DFT results

Q: What does r2SCAN meta-GGA give for M'-YTaO4 (started as Pc)?
A: The E − E(P2/c) is 0.00 meV per atom.

Task: estimate the PET-OMAD-S (machine-learned potential) result for zinc-blende Sn0.5Ge0.5.
Answer: E − E(P2/c) -67.81 meV per atom

Task: estimate the EAM (force field) result for CoFe (Cmmm).
Answer: E − E(P2/c) -3.19 meV per atom

Q: What does DFT (PBE) give for LiNbO3-type ZnSnO3 (R3c)?
A: The E − E(P2/c) is -138.2 meV per atom.